Computed values

When the decomposition of surface-bound Zn(C2H5)2F to surface-bound Zn(C2H5)2 and fluorine adatom on Ru(0001) is calculated with harmonic transition-state theory on RPBE//rev-vdW-DF2 (remark: only an estimate, as no saddle converged; a reactant or product has no intact minimum; further bonds break past the saddle), the log10 k_fwd (s⁻¹) at 200 °C is 13.0, the log10 k_fwd (s⁻¹) at 300 °C is 13.1 and the log10 k_fwd (s⁻¹) at 400 °C is 13.1.
When the elementary step NH3* + Cl* → NH2* + HCl* on Mo(111) is calculated with harmonic transition-state theory on rev-vdW-DF2 (remark: this method missed its lab check on barriers; freeing the products takes more than this barrier; a reactant or product has no intact minimum), the 200 °C forward rate constant per site at unit coverages, log10(k/s⁻¹) is -5.0, the 300 °C forward rate constant per site at unit coverages, log10(k/s⁻¹) is -1.9 and the 400 °C forward rate constant per site at unit coverages, log10(k/s⁻¹) is 0.2.